Computed values

VWN2 in R-3m, at 5 GPa by PBE (remark: doubtful) -> unit-cell edge length a 2.841 angstrom, c lattice constant 16.15 angstrom, density ρ 11.60 g cm⁻³, avg. NN distance rNN 2.099 angstrom, distance from nitrogen to the closest atom in its first coordination shell 2.075 angstrom, distance from nitrogen to the furthest atom in its first coordination sphere 2.170 angstrom
Ge1 Ni1 Pd1 Si1 in Pm, No. 6 by PBEsol -> unit-cell edge length a 5.459 angstrom, cell length b 3.418 angstrom, c lattice constant 5.919 angstrom, density ρ 7.993 g cm⁻³, avg. NN distance rNN 2.355 angstrom, conventional unit cell angle β 90.44 °